When a P_C center (next to 1 Nb and 5 Ta) in Ta₃NbC₄ (Cmmm, No. 65) (1 in 16) is calculated with vdW-DF, the electronic DOS in a window of about ±0.4 eV centered on the Fermi energy is 0.329 states/eV per atom.

We ran PET-MAD-S 1.6 (machine-learned potential) on Rb₄IrAuC₄(11-20) (P-3m1, No. 164) (8.3 Å film) and found that its surface formation energy is 0.4 J/m².